Formula & Symmetry & Functional & Result \\
\hline
C$_{12}$H$_{10}$N$_{2}$S$_{2}$ & #4 & r2SCAN+rVV10 & conduction-band effective mass along b 5.8 m_e; electron effective mass m$_{e}$* at 10° from a 22 m_e; m$_{e}$* at 10° from the ab-plane normal 41 m_e \\
Cs$_{4}$BeSb$_{2}$ & #166 & r2SCAN+rVV10 & ab-plane effective electron mass 0.43 m_e; m$_{e}$* along c 0.31 m_e \\
C$_{6}$H$_{10}$N$_{8}$O$_{8}$Zn$_{3}$ & #14 & r2SCAN+rVV10 & effective mass of electrons at an angle of 7° to [101] 4.3 m_e; conduction-band effective mass along b 12 m_e; effective mass of electrons at an angle of 16° to [10$\bar{1}$] 22 m_e \\
RbNpN$_{2}$ & #12 & DFT (r2SCAN) & effective mass of electrons at an angle of 5° to [101] 1.1 m_e; effective mass of electrons at an angle of 3° to [10$\bar{1}$] 2.2 m_e; conduction-band effective mass along b 2.7 m_e \\
SrAgAlF$_{6}$ & #163 & DFT (r2SCAN) & ab-plane effective electron mass 0.58 m_e; m$_{e}$* along c 0.66 m_e \\
NaFeUN$_{3}$ & #11 & DFT (r2SCAN) & conduction-band effective mass along b 2.0 m_e; effective mass of electrons at an angle of 2° to [101] 7.8 m_e \\
RbKSr2Bi2 & P4mm & r2SCAN+rVV10 & ab-plane effective electron mass 0.18 m_e; m$_{e}$* along c 0.26 m_e \\
Mg$_{6}$ZnCoO$_{8}$ & #123 & r2SCAN+U & ab-plane effective electron mass 33 m_e \\
SnH2I2 & C2/m & r2SCAN+rVV10 & conduction-band effective mass along b 0.29 m_e; effective mass of electrons at an angle of 12° to [101] 0.51 m_e; effective mass of electrons at an angle of 12° to [10$\bar{1}$] 6.3 m_e \\
CsCmO$_{2}$ & #194 & DFT (r2SCAN) & ab-plane effective electron mass 0.45 m_e; m$_{e}$* along c 0.77 m_e \\
Sc$_{2}$Te$_{3}$ & #70 & r2SCAN+rVV10 & effective mass of electrons along the crystallographic a axis 0.37 m_e; m$_{e}$* along c 0.39 m_e; conduction-band effective mass along b 0.42 m_e \\
Rb6H5I & C2/m & r2SCAN+rVV10 & electron eff. mass (5° off the (100) normal) 1.3 m_e; effective mass m$_{n}$* for electrons 5° away from the c axis 1.5 m_e; conduction-band effective mass along b 2.4 m_e \\
KLiSnF$_{6}$ & #163 & DFT (r2SCAN) & ab-plane effective electron mass 0.77 m_e; m$_{e}$* along c 0.88 m_e \\
LaB$_{2}$O$_{4}$Cl & #2 & DFT (r2SCAN) & effective mass m$_{n}$* for electrons 3° away from the c axis 36 m_e \\
InSb$_{4}$F$_{13}$ & #82 & DFT (r2SCAN) & ab-plane effective electron mass 1.1 m_e; m$_{e}$* along c 2.4 m_e \\
wurtzite MgTe & P63mc & r2SCAN+rVV10 & ab-plane effective electron mass 0.21 m_e; m$_{e}$* along c 0.19 m_e \\
CuNiF$_{5}$ & #71 & r2SCAN+U & m$_{e}$* along c 5.2 m_e; conduction-band effective mass along b 9.5 m_e; effective mass of electrons along the crystallographic a axis 12 m_e \\
BaMgPF & #129 & DFT (r2SCAN) & ab-plane effective electron mass 0.48 m_e; m$_{e}$* along c 0.80 m_e \\
NaVWO$_{6}$ & #8 & DFT (r2SCAN) & conduction-band effective mass along b 3.6 m_e; electron effective mass m$_{e}$* at 5° from a 33 m_e \\
Na$_{2}$GaMoF$_{8}$ & #65 & r2SCAN+U & m$_{e}$* along c 0.70 m_e; conduction-band effective mass along b 1.1 m_e; effective mass of electrons along the crystallographic a axis 1.2 m_e \\
Fe$_{2}$OF$_{3}$ & #31 & r2SCAN+U & m$_{e}$* along c 12 m_e; effective mass of electrons along the crystallographic a axis 13 m_e \\
MnGa$_{2}$WO$_{8}$ & #65 & r2SCAN+U & m$_{e}$* along c 0.53 m_e; effective mass of electrons along the crystallographic a axis 0.60 m_e; conduction-band effective mass along b 2.3 m_e \\
BaAs & #187 & r2SCAN+rVV10 & ab-plane effective electron mass 0.70 m_e; m$_{e}$* along c 0.083 m_e \\
Gd$_{5}$O$_{4}$(TeO$_{3}$)$_{2}$I$_{3}$ & #12 & DFT (r2SCAN) & conduction-band effective mass along b 0.88 m_e; m$_{e}$* at 9° from the ab-plane normal 1.9 m_e; electron effective mass m$_{e}$* at 9° from a 6.0 m_e \\
Sr$_{2}$TaO$_{3}$N & #63 & DFT (r2SCAN) & m$_{e}$* along c 0.17 m_e; conduction-band effective mass along b 0.28 m_e \\
C$_{14}$H$_{10}$Cu$_{2}$N$_{6}$O & #7 & r2SCAN+rVV10 & effective mass m$_{n}$* for electrons 2° away from the c axis 3.0 m_e; electron eff. mass (2° off the (100) normal) 20 m_e; conduction-band effective mass along b 21 m_e \\
Y2TiMoO8 & No. 82 & DFT (r2SCAN) & ab-plane effective electron mass 2.5 m_e \\
K2LaNb6Cl18 & R-3 & DFT (r2SCAN) & ab-plane effective electron mass 30 m_e \\
Cu$_{2}$PuBr$_{8}$ & #12 & r2SCAN+rVV10 & electron eff. mass (15° off the (100) normal) 4.0 m_e; effective mass m$_{n}$* for electrons 15° away from the c axis 8.7 m_e \\
C$_{15}$H$_{12}$FN$_{3}$O & #4 & r2SCAN+rVV10 & conduction-band effective mass along b 2.5 m_e; effective mass of electrons along the crystallographic a axis 7.0 m_e \\
Li4P2S6 & P-3m1 & DFT (r2SCAN) & ab-plane effective electron mass 0.52 m_e; m$_{e}$* along c 3.5 m_e \\
CaY$_{2}$BiO$_{6}$ & #146 & DFT (r2SCAN) & ab-plane effective electron mass 31 m_e; m$_{e}$* along c 49 m_e \\